Calculated properties

We ran TASK on O vacancy in the vicinity of the a-SiO2/a-Al2O3 interface (5.2 Å into the amorphous Al2O3 from interface 1, at a site bonded to 4 Al) (remark: one site in one model; not converged with the cell's size; the same calculation in HSE06 missed its lab check) and found that its E(0/-2) − EV, with EV of amorphous Al2O3 is 4.58 eV.